When Pt3V (phase not stated) is measured, the ordered moment is 1 μB (for V, 1.7 K, atomically ordered). We ran DFT (PBEsol) on D022 Pt3V (I4/mmm, no. 139) and found that its electronic density of states near the Fermi level (within about 0.2 eV) is 0.930 states/eV per atom, its mean carrier speed at the Fermi energy is 3.088 10⁵ m/s, its spin polarisation of the electronic states near the Fermi level is 26.42 % and its maximum site-projected spin moment is 0.485 μ_B.
When intermetallic TaMoCo4Ni2 (Amm2, no. 38) is calculated with DFT (LDA), the d_max from Ni to its first coordination shell is 2.612 Å.
When intermetallic Li2AuSn (F-43m, no. 216) ((111)-plane biaxial strain: -1.2%) is calculated with SevenNet-l3i5 (machine-learned potential), the ΔE vs. the undeformed cell is 1.447 meV per atom and the mean in-plane normal stress in the tension-positive convention is -1.104 GPa.
When SnMnNP (P3m1, no. 156) is calculated with DFT (PBE), the net magnetic moment μ is 0.54 μ_B/atom.